Task: estimate the r²SCAN+rVV10 result for one H2O molecule in methylated silica glass (SiCOH) with equal numbers of methyl groups and Si atoms (simulation cell Si22C22O33H66) (bottleneck geometry for a single cell: centre to nearest atom of the empty glass 1.41 Å, shortest guest–glass separation H···O 2.10 Å) (remark: not checked against measurements; the glass is a bond-switching model).
Answer: activation energy of permeability (peak of the lowest-barrier path across the glass, gas-phase reference) 0.01 eV, diffusion activation energy E_D (maximum along the most favourable pathway through the glass, measured from the most stable site) 0.49 eV and zero-point energy (ZPE) correction to the energy barrier for permeation 0.08 eV

Q: What does LAK give for fcc ScH2 (structure optimized with r2SCAN)?
A: The Fermi velocity averaged over the Fermi surface is 6.30 ×10⁵ m/s.

Task: estimate the rev-vdW-DF2 result for the reaction Rh(cod)(Cp)* + H* → Rh(cod)* + CpH* on Rh(211) (cod: 1,5-cyclooctadiene) (remark: the saddle is only one stage's, and another may be higher; a lower path, on which other bonds change too, may exist; DFT didn't follow the whole path).
Answer: rhodium-carbon distance in the activated complex (bond being broken) 2.93 Å, TS C···H distance (bond formation) 1.15 Å, TS imaginary mode frequency with a frozen slab (absolute value) 44 1/cm, transition-state net Bader charge of the adsorbate -0.12 e and ZPE correction to E_a,fwd 0.10 eV

Q: What does r²SCAN ΔSCF on r²SCAN+rVV10 geometries give for a surface Al atom (bonded to 3 O, and to O of the adsorbate; 0.4 Å above the adsorbate-free surface's top heavy atom) beside reacted HCOOH (split into CHO2 (on Al) and H (on O)) on bare, unpassivated (0001) surface of the α polymorph of Al2O3 (surface concentration Γ = 0.73 nm⁻²) (remark: its calibration, in a metal, may not carry over; other products may be lower)?
A: The Al 2p3/2 BE (vs. E_vac of the adsorbate-free surface, one-point calibration to experiment) is 78.09 eV.

Task: estimate the r²SCAN+rVV10 result for the P21/c monoclinic phase of ZrO2 with Al dopants at 6.25% of cation sites and charge-neutralizing O vacancies at 1.56% of sites (epitaxially strained to the (001) plane of the polar phase at 0% biaxial strain, in its own lowest-energy orientation, single Zr30Al2O63 SQS) (remark: not checked against measurements).
Answer: shortest lattice parameter of the pseudocubic cell 5.044 Å, intermediate pseudocubic lattice parameter 5.257 Å and largest pseudocubic lattice parameter 5.281 Å

Task: estimate the ωB97M-V//ωB97X-D3(BJ) result for the gas-phase dissociative ionization e⁻ + TiCpH3 → TiH3⁺ (rearranged) + Cp + 2 e⁻ (remark: not checked against measurements; unsure, as CCSD(T) disagrees).
Answer: reaction threshold energy from thermochemistry at 0 K 10.87 eV

Q: What does HISS give for V_O in amorphous In-Zn-O (In:Zn = 1:2 at. ratio) (model 5 (156 atoms/cell), Fermi level at E_C, reservoir ½O2) (remark: a learned potential made the glass; not checked against measurements)?
A: The E_f + E_m (lowest formation energy, long-range migration barrier), q = +2 is 4.21 eV.

Task: estimate the LAK result for L12 Al3Lu (Pm-3m) (r2SCAN structure).
Answer: Fermi velocity averaged over the Fermi surface 10.8 ×10⁵ m/s

Task: estimate the r²SCAN-D4//ωB97X-D3(BJ) result for the gas-phase electron-impact dissociative ionization TiS + e⁻ → S⁺ + Ti + 2e⁻ (remark: not checked against measurements; a ground state's spin is unsure).
Answer: reaction threshold energy from thermochemistry at 0 K 15.91 eV

Task: estimate the r²SCAN+rVV10 result for the band of the bend of CH bonded to two C and Hf (the 4th highest in wavenumber of 5 such; 5 modes per cell) at the reacting site after the step N-H* + Hf(MeCp)2Me(OMe) → N-Hf(MeCp)2(OMe)* + CH4 on β-Si3N4(0001) with surface densities of 6.0 nm⁻² for NH2 and 6.0 nm⁻² for NH (A_cell = 1.5 nm²) (remark: the product may have lower forms).
Answer: portion of the band attributable to the stated motion 69 %

Task: estimate the HISS result for a Se dopant on an O site (Se_O) in InGaZnO4 (P2/m) (cation-ordered structure, O site coordinated by 2 Ga + 2 Zn, average distance 2.03 Å, total magnetic moment 1 μB for q = +3 and 0 μB for q = +2, metastable configuration for q = +3) (remark: one charge is never the lowest (negative U); such values missed their lab check).
Answer: ΔE_rel at q = +3, initial geometry q = +2 0.99 eV, S_HR in charge state +3, from the geometry of charge state +2 45, effective vibrational energy ħΩ of the charge +3 state along the +3/+2 configuration coordinate 18 meV, ΔE_rel at q = +2, initial geometry q = +3 1.47 eV, S_HR in charge state +2, from the geometry of charge state +3 66 and effective vibrational energy ħΩ of the charge +2 state along the +3/+2 configuration coordinate 19 meV

Task: estimate the hybrid DFT (HSE06) result for a-In-Ga-O (In:Ga = 2:1) containing an H_i defect (E_F − E_CBM = 0, Δμ = 0 with respect to ½H2) (remark: a learned potential made the glass; the activation energy is too high, to judge by measurements).
Answer: σ over samples of min E_f + E_m (long-range), charge +1 0.08 eV

Task: estimate the harmonic transition-state theory on optB88-vdW//rev-vdW-DF2 result for BN(CH3)2* → N(CH3)2* + B* on Mo(110) (remark: the same calculation in rev-vdW-DF2 missed its lab check on barriers).
Answer: log10(k_1/s⁻¹), forward step, T = 200 °C -1.3, log10(k_1/s⁻¹), forward step, T = 300 °C 1.2, log10(k_1/s⁻¹), forward step, T = 400 °C 3.0 and base-10 logarithm of the per-site reverse rate constant in s⁻¹ at 300 °C and unit coverages 5.2

Task: estimate the r²SCAN+rVV10 result for a Cl atom (bonded to Zr, and to Hf of the surface; Cl-Zr 2.66 Å, Cl-surface Hf 2.68 Å) of intact adsorbed ZrCl4 on amorphous HfO2 surface with OH at an areal density of 6.7 nm⁻² (surface concentration Γ = 0.84 nm⁻²) (remark: one small patch, and a learned potential made the glass; a bond of the surface opens).
Answer: height above the topmost non-hydrogen atom of the adsorbate-free surface 0.3 Å

Q: What does PBEsol on HSE06 geometries give for an Ag substitutional (Ag_Si) in diamond cubic Si (Fd-3m) (charge -2, spin 1/2, about C1 symmetry, nucleus: Si with 3 Si at 2.32 to 2.36 Å and 1 Ag at 2.44 Å, with the most spin) (remark: the isotropic part lacks core polarization)?
A: The isotropic hyperfine constant a(²⁹Si) is -121 MHz and the anisotropic ²⁹Si hyperfine constant b (A∥ = a + 2b) is -20.3 MHz.

Task: estimate the PBE0-D3(BJ)//ωB97X-D3(BJ) result for Ir(PH3)⁻ formation from gaseous Ir(CO)(PH3) by electron-induced dipolar dissociation with loss of CO⁺ (remark: not checked against measurements; a ground state's spin is unsure).
Answer: reaction threshold energy from thermochemistry at 0 K 15.88 eV